Simulation summary

Crystal, Symmetry, Case, lab value, Functional, Remark, Result
TaSe2 (tantalum diselenide), -, "isolated sheet, two layers, parallel, Se over a hollow", -, DFT (PBEsol), -, D(E) averaged from about 0.2 eV below to about 0.2 eV above E_F 0.778 states/eV per atom
fcc titanium, -, -, "Ti (hexagonal): band gap = 0 eV (a metal, no gap)", DFT (PBEsol), -, theoretical band-gap energy 0.00 eV
trigonal PdCuNi2Co2, P3m1, 1 + 1 superlattice, -, EAM (force field), -, shear modulus (VRH average) 58.83 GPa; Young's modulus (Voigt–Reuss–Hill average) 156.6 GPa; c11 251.5 GPa; c12 114.2 GPa; c13 95.20 GPa; c33 280.4 GPa
rhombohedral Zr3CN, R32, -, -, revPBE, -, theoretical band-gap energy 0.00 eV
monoclinic Mo2Ta2CN, P2/m, -, -, r2SCAN meta-GGA, -, volume per atom 13.0 A^3/atom
tetragonal ordered Sn0.75Ge0.25, P-4m2, -, -, DFT (PBE), doubtful: it includes the strain energy of another functional's geometry, heat of formation 0.05 eV per atom
orthorhombic MoTaZr, Cmmm, 1 + 1 superlattice, -, r2SCAN meta-GGA, doubtful: it includes the strain energy of another functional's geometry, heat of formation 0.09 eV per atom
LaLu2AlO6, R3, -, -, DFT (PBEsol), -, CBM effective mass 0.49 m_0
tetragonal ordered Rb0.5K0.5NbO3, P4mm, 1 + 1 superlattice, -, DFT (PBE), doubtful, CBM effective mass 0.50 m_0
cubic NiFeBeSi, F-43m, -, -, DFT (PBEsol), -, theoretical band-gap energy 0.00 eV
trigonal Sn2Ni7Si2, P3m1, 2 + 2 superlattice, -, r2SCAN+rVV10, -, D(E) averaged from about 0.4 eV below to about 0.4 eV above E_F 0.563 states/eV per atom
ordered GaSe0.5S0.5, -, isolated sheet, -, PBE+D3(BJ), -, cell length a 3.691 angstrom; average distance from each atom to its closest neighbor 2.420 angstrom; vertical height h between the lowest and highest atoms 4.750 angstrom
Ni4Si3Ge, Pm, -, -, DFT (PBEsol), -, D(E) averaged from about 0.4 eV below to about 0.4 eV above E_F 0.299 states/eV per atom
ScSbSe2Te, -, "isolated sheet, two layers, turned 180°, Te over Se", -, HSE03, doubtful: the gap is so narrow that the bands may be crossed or inverted, theoretical minimum direct energy gap 0.062 eV
WSeTe, -, "isolated sheet, two layers, parallel, Te over Se", -, r2SCAN+rVV10, doubtful, ionisation energy 5.51 eV
Sb2Te3, -, "sheet, two layers, turned 180°, Te over Sb", -, r2SCAN meta-GGA, doubtful, ionisation energy 4.73 eV
SnS2, -, "sheet, two layers, parallel, S over a deeper S", -, PBE+D3(BJ), -, electron affinity (EA) 5.20 eV
orthorhombic Nb3Ta3As2P4, Pmm2, 2 + 2 superlattice, -, SevenNet-0 (machine-learned potential), -, volume per atom 16.7 A^3/atom
Cr2S2Se, -, "isolated sheet, two layers, parallel, S over Cr", -, PBE+D3(BJ), doubtful: the reference from which the result counts may be unsound, bilayer E_bind per unit area 0.583 J/m²
CuPt-ordered Ga2AsSb, R3m, -, -, PET-OMat-S (machine-learned potential), -, heat of formation -0.21 eV per atom
InGaSe2, -, "sheet, two layers, parallel, Se over a hollow", -, r2SCAN+D3(BJ), doubtful, ionisation energy 6.04 eV
rhombohedral SnAlZr3Hf3, R-3, 2 + 2 superlattice, -, r2SCAN meta-GGA, -, D(E) averaged from about 0.4 eV below to about 0.4 eV above E_F 1.085 states/eV per atom
BiSbSe2Te, -, sheet, -, PBE+D3, -, electron affinity (EA) 4.63 eV
orthorhombic ordered CoGe0.5Si0.5, Pmn21, -, -, DFT (PBEsol), doubtful: it includes the strain energy of another functional's geometry, heat of formation -0.43 eV per atom